Compound; Symmetry; System; Functional; Remark; Result
LiTaO3 (lithium tantalate); Pnma; -; r2SCANh; -; magnetization M 0.00 μ_B/atom
Ca3In4Mg4; Immm; -; r2SCAN; -; magnetization M 0.00 μ_B/atom
CaSiF6 (calcium hexafluorosilicate); R-3; -; HSE06; -; computed E_g^dir 10.20 eV
Cd8Cu16GeS8Se24Si7; Cm; -; r2SCANh; -; formation energy -0.56 eV/atom
(001) AsInO3 surface; Pnma; atoms: as cut; r2SCAN+rVV10; -; "ionisation energy I at the semilocal level 6.84 eV; EA (semi-local DFT) 4.18 eV"
B5Gd2Os3; C2; -; r2SCAN; -; "shear modulus G 85 GPa; E-modulus 220 GPa"
Mg8In8OSe16S3; P-3m1; -; HSE06+D3; -; computed electronic band gap 1.59 eV
Ge2I6Mn; P-31m; -; r2SCAN+U+rVV10; -; computed electronic band gap 2.61 eV
CdIn2SnAs4; I-4; -; r2SCAN+rVV10; -; "density 5.63 g/cm^3; crystal binding energy relative to isolated atoms 3.06 eV/atom; N(E_F) 0.002 per eV per atom"
LiP15Tb16; Im-3m; -; PBEsol; -; V/N 22.4 Å³/atom
F36PdY11; P1; -; r2SCAN; -; "largest site-resolved magnetic moment 1.77 Bohr magnetons; saturation magnetisation μ_0M_s 0.00 T; ferromagnetic stabilization energy relative to the lowest competing magnetic order -1 meV per magnetic atom"
(21-1) Co4Pt surface; P21/m; -; r2SCAN+rVV10; -; vacuum work function 4.95 eV
(10-2) GdO9Ta3 surface; P21/m; -; r2SCAN; -; ionisation energy 7.06 eV
Mg2Te3Zn; Cc; -; HSE06; -; computed E_g^dir 2.93 eV
(010) ordered Mg0.25Zn0.75O surface; Cm; sites: 1; the study of adsorption in the RPA (on RPBE's orbitals and r2SCAN's structures); -; E_ads(H) from the RPA 0.86 eV
(021) GeScSi surface; Cmcm; -; r2SCAN; -; E_surf 1.24 J/m²
Ag3In8Sr3; Immm; -; r2SCAN; -; "density 6.91 g/cm^3; energy above the lowest-energy combination of other phases 12 meV/atom; crystal binding energy relative to isolated atoms 2.79 eV/atom; N(E_F) 0.28 per eV per atom"
Ta18CdGe11; C2; -; r2SCAN; -; "density 13.86 g/cm^3; energy above the lowest-energy combination of other phases 132 meV/atom; crystal binding energy relative to isolated atoms 6.50 eV/atom; N(E_F) 0.49 per eV per atom"
CaSnSr; Pnma; -; HSE06; -; "computed E_g^dir 0.67 eV; computed band gap in the presence of spin-orbit coupling 0.63 eV"
(01-13) Nb4O15Sr5 surface; P-3m1; -; r2SCAN+rVV10; -; E_surf 1.16 J/m²
MnPt2Ta; I4/mmm; -; r2SCAN; -; "density 17.06 g/cm^3; energy above the lowest-energy combination of other phases 37 meV/atom; crystal binding energy relative to isolated atoms 6.32 eV/atom; N(E_F) 0.31 per eV per atom"
Cu2ZnO4; I41/amd; -; HSE06; -; magnetization M 0.00 μ_B/atom
BiO6SbSr2; R-3; -; HSE06; -; computed E_g^dir 4.09 eV
Sr3ZnNb2O9; P-3m1; (10-10) surface; r2SCAN; may be polar; E_surf 1.67 J/m²